According to r2SCAN, tetragonal BeCdSiO4 (space group No. 82) (in the unit cell of BeCdGeO4) has a B0 of 95 GPa.

According to Stillinger-Weber (force field), rhombohedral ordered HgSe0.125Te0.875 (space group No. 160) has a B0 of 43 GPa.

According to PET-OMat-S (machine-learned potential), SrMoF6 (space group Fm-3m) has a B0 of 48 GPa.

At the PBEsol level, Rh4Ir2In2BC (space group I4/mmm) shows a B0 of 243 GPa.

According to HSE06, tetragonal V2Al (space group No. 139) has a B0 of 166 GPa.

At the r2SCAN level, half-Heusler ZrPdPb shows a B0 of 119 GPa.

At the r2SCAN level, TiV2Mn (space group Fm-3m) (remark: doubtful: a missing or small moment may come from starting with too little spin, or none) shows a B0 of 193 GPa.

At the PET-OMat-S (machine-learned potential) level, triclinic Pd2Co13 (space group No. 2) shows a B0 of 178 GPa.

According to PBEsol, BaZnCd6 (space group P4/mmm) has a B0 of 47 GPa.

At the PET-OMat-S (machine-learned potential) level, tetragonal Zr2HgSn (space group No. 123) shows a B0 of 100 GPa.

According to SevenNet-l3i5 (machine-learned potential), Y2MnIr4As3 (space group P-4m2) (remark: not the ground state; doubtful: it relaxed to a cell whose proportions differ from the given one's by over 8%) has a B0 of 145 GPa.

At the PBEsol level, tetragonal Nb3C2 (space group No. 127) shows a B0 of 278 GPa.